First-principles data

A surface O atom (bonded to 2 H and Si; donating an H bond to O; level with the adsorbate-free surface's top heavy atom) beside reacted HBr (split into Br (with no bond to the surface) and H (on O)) on OH/H-terminated Si(100)-(2×1) (one of each per dimer, all OH on the same side of the dimer row) (coverage = 0.85/nm2) was studied in PBEsol ΔSCF on r2SCAN+rVV10 geometries (remark: its lab check passed, but had no case like this; other products may be lower), where its core-level O 1s binding energy (from the vacuum level of the adsorbate-free surface, calibrated to one measured line) equals 538.12 eV.
A full inhibitor layer of pyridine (bound by pyridine → C5H4N* + ½ H2) on clean (111) surface of platinum (1.67 nm² supercell, coverage of 4.2 molecules/nm²) was studied in r2SCAN+rVV10 (remark: this method missed its lab check on layers' densities and losses), where its mean reaction energy per molecule equals -1.31 eV and its reaction energy of putting back the most weakly held molecule equals -1.03 eV.
A Si atom (bonded to 2 H and 2 N, and to O of the surface) of intact adsorbed SiH2(NEt2)2 on bare α-Al₂O₃ (0001) substrate (coverage = 0.73/nm2) was studied in r2SCAN ΔSCF on r2SCAN+rVV10 geometries (remark: its lab check passed, but had no case like this; partly dissociated, with a bond stretched by over 18%), where its core-level Si 2p3/2 binding energy (from the vacuum level of the adsorbate-free surface, calibrated to one measured line) equals 106.48 eV.
The reaction MoCl5 → MoCl4* + Cl* at a full inhibitor layer of butyl(dimethylamino)dimethylsilane (bound by SiMe2(nBu)(NMe2) → SiC8H20N* + ½ H2; 2.0 per nm²), less one molecule per cell, on clean (110) surface of molybdenum (slab cell with a surface area of 1.54 nm²) was studied in rev-vdW-DF2//r2SCAN+rVV10 (remark: not checked against measurements; other bonds change too), where its reaction energy (from the separated reactants to the adsorbed products) equals -7.19 eV.